Q: What does DFT-HSE06 give for a nearest-neighbor C$_{Si}$–H$_{i}$ pair in low quartz (SiO$_2$) (charge 0, spin 1/2, about C1 symmetry, nucleus: O with 1 C at 1.33 Å and 1 Si at 1.60 Å, 1.33 Å from the atom with the most spin) (remark: this charge is never the stable one)?
A: The site-projected net spin of p character (PAW sphere) is 0.058 electrons.